Simulation summary

When a $\mathrm{Al_{Si}}$ center (site 3 of 8) in monoclinic Si$_8$CGe$_7$ (Pm, No. 6) (1 in 16) is calculated with DFT-r2SCAN, the lattice constant a is 6.636 Å, the lattice constant b is 3.822 Å, the lattice constant c is 12.75 Å, the mean distance from the doped site to its 4 nearest neighbours is 2.395 Å and the change in volume per atom is 0.673 %.

We ran DFT-r2SCAN on monoclinic Mg$_2$Cd$_3$ZnTe$_6$ (Cm, No. 8) and found that its lattice constant a is 15.12 Å, its lattice constant b is 4.557 Å, its lattice constant c is 12.94 Å and its β of the conventional cell is 115.2 °.

We ran DFT-PBEsol on a $\mathrm{Si_{Al}}$ center (5-fold site) in orthorhombic Ca$_2$MgZn$_4$Al$_3$ (C222, No. 21) (1 in 9) and found that its lattice constant a is 5.926 Å, its lattice constant b is 5.943 Å, its lattice constant c is 11.07 Å, its mean distance from the doped site to its 5 nearest neighbours is 2.478 Å and its change in volume per atom is -0.873 %.

When Y8Sn5Bi (I-4) is calculated with DFT-r2SCAN, the lattice constant a is 9.315 Å and the lattice constant c is 9.304 Å.

When a $\mathrm{S_{Se}}$ center (site 1 of 3) in triclinic Sn$_5$TeSe$_5$ (P$\bar{1}$, No. 2) (1 in 15) is calculated with DFT-r2SCAN (remark: doubtful: the cells may differ in a second way, such as a distortion that only some of them made, so their differences needn't come from the stated change), the lattice constant a is 5.983 Å, the lattice constant b is 7.251 Å, the lattice constant c is 8.496 Å and the change in volume per atom is 1.034 %.

When tetragonal Sr$_2$SbBr (I4$_1$/amd, No. 141) is calculated with DFT-HSE06, the lattice constant a is 6.551 Å, the lattice constant c is 13.72 Å, the density is 4.253 g/cm³, the mean distance to the nearest neighbour is 3.250 Å and the mean distance from Sb to its 6 nearest neighbours is 3.267 Å.

We ran DFT-r2SCAN on tetragonal Sr$_2$RuPt$_3$Ge$_4$ (P$\bar{4}$m2, No. 115) and found that its lattice constant a is 4.301 Å and its lattice constant c is 10.43 Å.

When orthorhombic Ni$_2$InSn (Pmm2, No. 25) is calculated with DFT-r2SCAN, the lattice constant a is 4.371 Å, the lattice constant b is 5.184 Å and the lattice constant c is 8.994 Å.

We ran DFT-PBEsol on hexagonal VSn$_2$ (P6$_4$22, No. 181) and found that its lattice constant a is 5.216 Å, its lattice constant c is 7.288 Å, its density is 8.366 g/cm³, its mean distance to the nearest neighbour is 2.851 Å and its shortest distance between two atoms is 2.851 Å.

When a $\mathrm{Ru_{Rh}}$ center in orthorhombic ScZnRhO$_4$ (Imma, No. 74) (1 in 4) is calculated with DFT-r2SCAN, the lattice constant a is 6.084 Å, the lattice constant b is 6.164 Å, the lattice constant c is 8.473 Å, the mean distance from the doped site to its 6 nearest neighbours is 2.086 Å and the change in volume per atom is 0.206 %.

When a $\mathrm{Fe_{Ir}}$ center in cubic V$_6$IrNi (Pm$\bar{3}$, No. 200) (1 in 4) is calculated with DFT-r2SCAN, the lattice constant a is 4.682 Å, the mean distance from the doped site to its 12 nearest neighbours is 2.581 Å and the change in volume per atom is -1.182 %.

When a $\mathrm{Pb_{Sb}}$ center (5-fold site) in tetragonal Sr$_2$MgIr$_4$Sb$_3$ (P$\bar{4}$m2, No. 115) (1 in 12) is calculated with DFT-r2SCAN, the lattice constant a is 4.383 Å, the lattice constant c is 11.22 Å, the mean distance from the doped site to its 5 nearest neighbours is 2.736 Å and the change in volume per atom is 0.608 %.